compound  space group  system  theory  remark  result
TlBiSe₂  R-3m, No. 166  -  r2SCAN+rVV10  without LO-TO splitting  highest optical phonon frequency at Γ 150 cm-1
GaSiO₃  P-31m, No. 162  electrons in the conduction band  HSE06 + spin-orbit coupling  -  S (900 K, doping 1e+18 cm⁻³) -568 uV/K; S (900 K, doping 1e+19 cm⁻³) -374 uV/K; S (900 K, doping 1e+20 cm⁻³) -208 uV/K; S (900 K, doping 1e+21 cm⁻³) -127 uV/K
Sc₂WO₆  P321, No. 150  -  DFT (r2SCAN)  -  largest thickness-shear coupling k² 1.8 %; maximum e31,f 1.16 C/m2; largest energy harvesting figure of merit e31,f²/ε 4.9 GPa
Mn₃OF₅  C2/m, No. 12  calculated at 300 K  r2SCAN+U  -  third- to second-order force ratio F3/F2 in percent at classical thermal displacements 21; percent 4-phonon contribution to τ⁻¹ of heat-carrying phonons 10; percentage contribution of tunneling to thermal conductivity 14